Within MACE-MPA-0 (machine-learned potential), the (010) surface of alpha-HGaO2 in Pnma (4.5 Å film) is found to have a surface energy σ of 1.00 J m⁻².
The (0001) surface of rhombohedral YOF (12.5 Å thick film) was studied in revPBE (remark: doubtful: it includes the strain energy of another functional's geometry), where its surface energy σ equals 0.73 J m⁻².
Within GGA-PBEsol, the (10-10) surface of α-NaS (17.5 Å thick film) is found to have a surface energy σ of 0.48 J m⁻².
The (100) surface of TiO2(B) (11.6 Å thick film) was studied in PBE+U (remark: doubtful: it includes the strain energy of another functional's geometry), where its surface energy σ equals 1.26 J m⁻². As measured, TiO2 (rutile, P42/mnm) has a mean surface energy of 2.2 J/m² (surface enthalpy).
The (0001) surface of rhombohedral GaAlO3 in R-3 (13.3 Å thick film) was studied in GGA-PBE (remark: doubtful: it includes the strain energy of another functional's geometry), where its surface energy σ equals 1.09 J m⁻².
The (100) surface of orthorhombic In2Al3P4As in Imm2 (4.0 Å thick film) was studied in GGA-PBEsol, where its surface energy σ equals 0.67 J m⁻².
Within GGA-PBE, the (001) surface of cubic Hg in Im-3m (7.6 Å thick film) is found to have a surface energy σ of 0.08 J m⁻².
Within r2SCAN meta-GGA, the (001) surface of body-centered cubic Nb (11.6 Å thick film) (remark: doubtful: it includes the strain energy of another functional's geometry) is found to have a surface energy σ of 2.48 J m⁻². In experiments on Nb (Im-3m), the mean surface energy is 2.1 J/m² (high temperature, printed temperature unit doubtful).
Within MACE-MPA-0 (machine-learned potential), the (11-20) surface of trigonal NiTeSe in P3m1 (5.6 Å thick film) is found to have a surface energy σ of 0.53 J m⁻².
The (11-20) surface of rhombohedral GeSi3C3Sn in R3m (6.7 Å thick film) was studied in SevenNet-0 (machine-learned potential), where its surface energy σ equals 0.81 J m⁻².
The (110) surface of chalcopyrite ZnGeAs2 in I-42d (10.2 Å film) was studied in GGA-PBE, where its surface energy σ equals 0.58 J m⁻².
The (001) surface of cubic Co in Fm-3m (6.9 Å thick film) was studied in MACE-MPA-0 (machine-learned potential), where its surface energy σ equals 2.61 J m⁻². In experiments on Co (Fm-3m), the mean surface energy is 2.282 J/m² (high temperature, near melting point).